rev-vdW-DF2 gives a parallel bilayer of CaI2 in AbC CaB stacking (stacking sequence read from the bottom up, capital letters denote anions) (remark: not checked against measurements; sensitive to the choice of valence shells) an energy relative to AbC AbC stacking of 74.72 meV per unit cell and an interlayer spacing between the facing atomic planes of 4.163 Å.
r2SCAN+rVV10 predicts that a parallel bilayer of CdI2-type PbCl2 with its upper layer shifted 5/12 of the cell's long diagonal from AbC CaB stacking (sites lettered from the bottom, anions in capitals, AbC AbC is at 1/3) (remark: not checked against measurements) has an energy relative to AbC AbC stacking of 11.14 meV per unit cell and an interlayer spacing between the facing atomic planes of 2.863 Å.
HSE06-D3(BJ) on r2SCAN+rVV10 geometries predicts that a parallel bilayer of CdI2-type PbBr2 midway between AbC AbC and AbC BcA stacking (stacking sequence read from the bottom up, capital letters denote anions) (remark: not checked against measurements; sensitive to the layer spacing, which this method didn't relax) has an energy relative to AbC AbC stacking of 27.01 meV per unit cell.